DFT results

DFT (r2SCAN) gives Na3IrO4 (Cmmm) an average on-site force constant of Na of 78 N/m, an average on-site force constant of Ir of 637 N/m and an average on-site force constant of O of 203 N/m.

DFT (r2SCAN) gives manganese distannide (I4/mcm, No. 140) (at 300 K) a median phonon MFP for thermal transport of 29 nm, a median speed of heat-carrying phonons of 1.9 km s⁻¹ and a median lifetime of heat-carrying phonons of 11 ps.

r2SCAN+U gives manganese sulfate (Pmn2₁, No. 31) (at 300 K) an a-axis κph within one 100 nm crystallite of 2.3 W/mK, a phonon thermal conductivity in the b direction inside one 100 nm grain of 2.1 W/mK and a c-axis lattice thermal conductivity of a single 100 nm grain of 2.4 W/mK.

r2SCAN+SOC gives holes in GaTaO4 (C2/m) (remark: The holes are so heavy that they may hop rather than move in bands, which the calculation assumes) a peak thermoelectric power factor per relaxation time at 300 K of 11 ×10¹⁰ W/(m K² s), a peak thermoelectric power factor per relaxation time at 600 K of 11 ×10¹⁰ W/(m K² s) and a peak thermoelectric power factor per relaxation time at 900 K of 12 ×10¹⁰ W/(m K² s).

r2SCAN+rVV10 gives AgBiP₂S₆ (P-1, No. 2) a per-axis rms displacement of Ag atoms from equilibrium at 298 K of 0.183 Å, a per-axis rms displacement of Bi atoms from equilibrium at 298 K of 0.126 Å, a per-axis rms displacement of P atoms from equilibrium at 298 K of 0.099 Å and a per-axis rms displacement of S atoms from equilibrium at 298 K of 0.116 Å.

r2SCAN+SOC gives Ge₇Si₉ (P1, No. 1) (remark: The undoped crystal's own electrons and holes change the coefficient by 10 μV/K or more up to 10¹⁹ per cm³ at 900 K, and the second set's often at heavier doping and lower temperature too. Those values hang on the gap, and on giving electrons and holes the same relaxation time. r2SCAN usually makes a gap too narrow. HSE06 gives these bands a gap of 1.00 eV) an intrinsic S(600 K) along the σ_max axis of 11 μV/K, an intrinsic S(900 K) along the σ_max axis of 27 μV/K, a thermopower S at 600 K (undoped, direction of second-highest electrical conductivity) of 17 μV/K, a thermopower S at 900 K (undoped, direction of second-highest electrical conductivity) of 38 μV/K, an intrinsic thermopower along the third most conductive direction at 600 K of 55 μV/K and an intrinsic thermopower along the third most conductive direction at 900 K of 48 μV/K.

r2SCAN+rVV10 predicts that BaAgAs (P6₃/mmc, No. 194) (at 300 K) has a lattice contribution to the thermal conductivity of 3.4 W/mK, a κ_lat without phonon-isotope scattering of 3.4 W/mK, a lattice thermal conductivity at a grain size of 100 nm of 2.4 W/mK, a lattice component of thermal diffusivity of 2.3 mm²/s, a heat capacity at constant volume (Cv) of 1.48 MJ/(m³ K) and a heat-capacity-weighted mean anharmonic linewidth relative to frequency (%) of 2.0.

r2SCAN+rVV10 gives Ag₂SnSiTe₄ (Fmm2, No. 42) (at 300 K) a median vg of heat-carrying phonons along the κ_max direction of 1.0 km s⁻¹ and a median phonon scattering time for heat-carrying modes in the direction of best heat conduction of 3.4 ps.